Simulation summary

Within r2SCAN+SOC, the V(Au)⁰ defect in YAuGa6 in P4/mmm, No. 123 (cell size N_atoms = 32) is found to have a density of electronic states g(E) within roughly 0.4 eV on either side of the Fermi level of 0.266 states/eV per atom. Within GGA-PBEsol, Nb substituting for In in rock-salt InAs in Fm-3m (1 in 16) is found to have a density of electronic states g(E) within roughly 0.4 eV on either side of the Fermi level of 0.442 states/eV per atom. The V(Sc)⁰ defect (next to 8 Au) in Sc4PtAu3 in Pmmm, No. 47 (cell size N_atoms = 32) was studied in GGA-PBEsol, where its density of electronic states g(E) within roughly 0.4 eV on either side of the Fermi level equals 0.708 states/eV per atom. The Si(C) defect (site 2 of 2) in TiNbC in R3m, No. 160 (substituted fraction x = 1/8) was studied in DFT-LDA, where its density of electronic states g(E) within roughly 0.4 eV on either side of the Fermi level equals 0.688 states/eV per atom. Mn2CoB2 in Cmmm, No. 65 was studied in GGA-PBEsol, where its density of electronic states g(E) within roughly 0.4 eV on either side of the Fermi level equals 0.785 states/eV per atom, its spin polarisation of the electronic states near the Fermi level equals -0.77 % and its highest spin moment of any atom equals 1.756 μ_B. Within optB86b-vdW, Sc3Au2Al2Zn2 in Cm is found to have a density of electronic states g(E) within roughly 0.4 eV on either side of the Fermi level of 0.632 states/eV per atom. The V(Cu)⁰ defect (site 1 of 2) in Ti5Cu3 in P4/mmm, No. 123 (cell size N_atoms = 32) was studied in HSE06 hybrid DFT, where its density of electronic states g(E) within roughly 0.4 eV on either side of the Fermi level equals 0.630 states/eV per atom. Within DFT-LDA, Sr2MoAlO6 in Fm-3m, No. 225 is found to have a density of electronic states g(E) within roughly 0.4 eV on either side of the Fermi level of 0.411 states/eV per atom, a spin polarisation of the electronic states near the Fermi level of 22.67 % and a highest spin moment of any atom of 0.470 μ_B.